Calculations on RuFe3Sn4 (R3) with TPSS (remark: doubtful: it includes the strain energy of another functional's geometry) yield a formation energy from the elements of 0.07 eV per atom.
With DFT-PBE, we obtain for Na2TaNbO6 (P4/mmm) (remark: doubtful: it includes the strain energy of another functional's geometry) a formation energy from the elements of -2.54 eV per atom.
With DFT-PBE, we obtain for PdMoS4 (Imma) (remark: doubtful: it includes the strain energy of another functional's geometry) a formation energy from the elements of -0.28 eV per atom.
Calculations on 3R-AgInO2 with MACE-MPA-0 (machine-learned potential) yield a formation energy from the elements of -1.18 eV per atom.